First-principles data

Within r2SCAN with HSE06 band edges, a zinc vacancy in CdZnO2 [No. 33] (defect formation energy minimized over growth conditions) (remark: further charges may be stable) is found to have a formation energy with Fermi level at valence band top (charge +4) of 4.19 eV, a formation energy with Fermi level at valence band top (charge +2) of 3.45 eV, a formation energy with Fermi level at valence band top (charge +1) of 4.03 eV, a formation energy with Fermi level at valence band top (charge 0) of 4.59 eV, a formation energy with Fermi level at valence band top (charge -1) of 5.52 eV and a formation energy with Fermi level at valence band top (charge -2) of 6.70 eV.
A tellurium vacancy in GeSb2Te4 [No. 160] (3a site (0, 0, 0.44), most favorable growth conditions for the defect) was studied in r2SCAN+rVV10 with HSE06 band edges (remark: further charges may be stable), where its formation energy with Fermi level at valence band top (charge +2) equals 1.60 eV and its formation energy with Fermi level at valence band top (charge 0) equals 1.58 eV.